SevenNet-0+D3(BJ) (machine-learned potential) run on Sr4TaSbN2O6 in Amm2 finished: ΔHf = -2.32 eV/atom